First-principles data

compound  symmetry  theory  effective mass of electrons [m₀]
CsBrCl$_2$  #194  TASK  2.75